Simulation summary

- monoclinic HfO2, manganese at the hafnium position (Mn_Hf), charge +2, spin 5/2, about C1 symmetry, nucleus: Hf with 7 O at 2.02 to 2.29 Å, 3.89 Å from the atom with the most spin: PBEsol on HSE06 geometries (remark: hardly checked against measurements for such a metal; the isotropic part lacks core polarization) Hf-177 isotropic HFCC -3.98 MHz, axial hyperfine constant b of hafnium-177 with A∥ = a + 2b 0.15 MHz